Computed values

Q: What does ωB97X-D3(BJ) give for gaseous Zr(CH3)4?
A: The magnitude of the dipole moment is 0.01 D.

Q: What does RPBE//rev-vdW-DF2 give for the reaction Rh(CH2CHCHCH2)(Cp)* → Rh(CH2CHCHCH)(Cp)* + H* on Rh(111) precovered with 12.7 H per nm² (surface cell area 1.57 nm²) (remark: an adsorbate's ring lies on the surface, and has nearly left its metal; an adsorbed state may be short-lived; the reactant is unbound in this method, so this means little)?
A: The reaction barrier measured from the adsorbed reactant is 1.29 eV.

Task: estimate the RPBE//r2SCAN+rVV10 result for the ligand transfer F* + TiCl4 → Cl* + TiFCl3, which hands Cl to a top Sc atom (originally bonded to 5 F; already with 1 Cl in place of as many F) on ScF3(100) at its fivefold site (1.62 nm² cell) (remark: not checked against measurements; other bonds change too).
Answer: reaction energy from the separated reactants to the separated products 0.09 eV

Task: estimate the result of a mean-field microkinetic model on RPBE//rev-vdW-DF2 (worse than guessing on published processes) for two-step (AB) thermal ALD of Mo on single-crystal Mo(110), A = Mo(CH2CHCHCH2)3, B = H2O (doses: 10 Pa for 2 s then 100 Pa for 10 s, with 5 s purges) (remark: this model missed its lab check; the precursor already loosens a ligand as it lands; the model has no sink for the precursor's carbon, so any that stays limits growth; saturation is unsure, as dense layers rebuild the surface; no growth of Mo, with solid Mo2C favoured; that may be false, as this functional puts deposition too far uphill).
Answer: net growth per cycle (GPC) of Mo at 400 °C 0.098 atoms/nm²

Task: estimate the ωB97X-D3(BJ) result for gaseous V(NtBu)Br3⁺ (doublet, cation of: tribromo(tert-butylimido)vanadium).
Answer: zero-point vibrational energy 3.518 eV

Task: estimate the LC-ωPBE-D3(BJ)/SMD//B3LYP-D4 result for Si-N bond scission by aqueous H3PO4 in SiF3-NHSiH3 (a model cluster for Si3N4) (plus 6 explicit H2O, etchant conc. 1 M, proceeding associatively) (remark: this method missed its lab check; ωB97M-V's Si-N barriers are far below those from measured etch rates).
Answer: Gibbs free energy of activation ΔG‡ at 25 °C for the greatest climb from the reactants or any previously reached minimum 45.7 kJ mol⁻¹ and common logarithm of the transition-state theory (TST) rate per bond per second in 1 molar etchant at 25 °C 4.8

Task: estimate the RPBE ΔSCF on r2SCAN+rVV10 geometries result for a C atom (in C5H5; bonded to H and 2 C, and to 2 Cu of the surface) of reacted MgCp2 (split into C5H5Mg (on Cu) and C5H5 (on Cu)) on bare Cu(100) (coverage 0.99 per nm²) (remark: not checked against measurements; other products may be lower).
Answer: core-level C 1s binding-energy shift (relative to C bonded to H, 2 C and Mg in gaseous MgCp2, after adding the adsorbate-free surface's work function) -1.24 eV

Task: estimate the ωB97X-D3(BJ) result for the vapor-phase ligand metathesis of TaH2F3 with AlH3 giving TaH3F2 and AlH2F.
Answer: r(Ta–F) of the reacting bond in the first reactant 1.87 Å, Mayer bond order in reactant 1 of the Ta–F bond involved in the reaction 1.06, Hirshfeld charge of Ta in the first reactant 0.84 e, Al–H bond length (reacting bond, second reactant) 1.59 Å, Mayer bond order of the reacting Al-H bond in the second reactant 0.95 and Al Hirshfeld charge (reactant 2) 0.49 e